DFT results

We ran r2SCAN on the (010) surface of PdNiGeSi [Pmc21] (5.9 Å film) and found that its mean NN distance is 2.342 Å, its z_max − z_min of the slab's atomic positions is 4.792 Å and its shortest interatomic distance is 2.297 Å. When Mg3Rh2Zn4 [C2/m] is calculated with optB88-vdW, the density of electronic states g(E) within roughly 0.2 eV on either side of the Fermi level is 0.336 states/eV per atom. When a Cr-for-Ti substitution (site 1 of 2) in NbTi4C3N2 [#166] (on 1 of 16 sublattice sites) is calculated with r2SCAN, the ΔE_sub is 2.43 eV. We ran PBEsol on In substituting for Te in TeO3 [R-3c] (1 in 8) and found that its total spin moment ms of the cell is 3 Bohr magnetons and its largest single-site spin moment (m_max) is 0.281 Bohr magnetons.